DFT results

1. gamma-indium(II) selenide, Ar_i defect: HSE06 (remark: this charge state isn't settled) nearest-neighbour distance dNN of Ar (neighbour: Se), charge 0 2.95 angstrom